formula, space group, functional, Drude plasma frequency for light polarized along c [eV], directionally averaged resistivity–mean free path product [10⁻¹⁶ Ω m²], ρλ figure of merit for basal-plane transport [10⁻¹⁶ Ω m²], product of resistivity and electron mean free path along the c direction [10⁻¹⁶ Ω m²]
TiTaAg2, P4/mmm, DFT (PBE), 4.072, 7.940, 6.301, 16.55